{"formula": "monoclinic La2NiTiO6", "sg": "P21/c, #14", "xc": "PBEsol", "magnetic moment [μB per atom]": 0.2}